First-principles data

Task: estimate the ωB97M-V/SMD//B3LYP-D4 result for the first intermediate in the aqueous cleavage of the Si-P bond of SiF3-PH2 (a cluster model of phosphorus-doped silicon) by HF (3 further explicit waters, etchant at 1 mol/L, associative path; at this point: adduct).
Answer: WBI(Si–P_leaving) 0.90, IAO-derived charge of the silicon center 1.78 e and partial charge on the leaving phosphorus from intrinsic atomic orbital analysis -0.21 e